Simulation summary

Calculations on Li2NbO6Ta (R3, rhombohedral) (+2.4% (0001) biaxial strain, out-of-plane dimension fixed) with GGA-PBE yield a hole conductivity effective mass (directional harmonic mean) of 2.140 mₑ, a strain energy of 11.68 meV per atom and a mean in-plane normal stress in the tension-positive convention of 6.905 GPa. With GGA-PBE, we obtain for ordered Mg0.5Cd0.5F2 (Cmmm, orthorhombic) (fixed MgZnF4 cell) (remark: without LO-TO splitting) an ω_max(Γ) of 630 cm-1.